Calculated properties

At the transition-state theory on HSE06-D3(BJ)//r2SCAN+rVV10 with a CCSD(T) cluster correction level, the reaction O-H* + O-SnMe3* → (O)2SnMe2* + CH4 (later ligand exchange; following O-H* + SnMe4 → O-SnMe3* + CH4; the grafted Sn is bonded to one O of the surface) on amorphous SiO2 with 4.1 OH per nm² (1.45 nm² cell) (remark: r2SCAN+rVV10 missed its lab check on barriers; may be largely strain; one patch of a glass that a learned potential made) shows a log10 of the barrier-crossing rate constant (k in s⁻¹) at 100 °C of -9.2, a log10 of the barrier-crossing rate constant (k in s⁻¹) at 200 °C of -4.9, a log10 of the barrier-crossing rate constant (k in s⁻¹) at 300 °C of -2.1 and a log10 of the barrier-crossing rate constant (k in s⁻¹) at 400 °C of -0.1.